Calculated properties

r2SCAN+rVV10//rev-vdW-DF2 run on surface step Mo(CH₂CHCH₂)* + H* → Mo* + CH₃CHCH₂* on the Mo(110) surface (remark: the same calculation in rev-vdW-DF2 missed its lab check) finished: activation barrier from reactants adsorbed at infinite separation = 1.31 eV
RPBE//rev-vdW-DF2 run on reaction Ru(cymene)* + O* → Ru(cyclo[C(C(CH3)2)CHCHC(CH3)CHCH])* + OH* on Ru(10-11), cymene: p-cymene (remark: the barrier may be too low, as DFT didn't follow the whole path) finished: activation barrier from reactants adsorbed at infinite separation = 1.40 eV
RPBE//rev-vdW-DF2 run on reaction Rh(EtCp)(cod)* + H* → Rh(cod)* + EtCpH* on Rh(211), EtCpH: 1-ethylcyclopentadiene, cod: 1,5-cyclooctadiene (remark: the barrier may be far too high, as the path may not begin at the reactant's lowest pose; only an estimate, as no saddle converged) finished: activation barrier from reactants adsorbed at infinite separation = 1.16 eV
RPBE//rev-vdW-DF2 run on reaction of Ir(acac)2* with H* to form Ir(acac)* and Hacac* on the Ir(211) surface, Hacac: acetylacetone (enol), acac: acetylacetonate (remark: the path may rise further; a lower path, on which other bonds change too, may exist; the barrier may be far too high, as the path may not begin at the reactant's lowest pose; only an estimate, as no saddle converged) finished: activation barrier from reactants adsorbed at infinite separation = 2.45 eV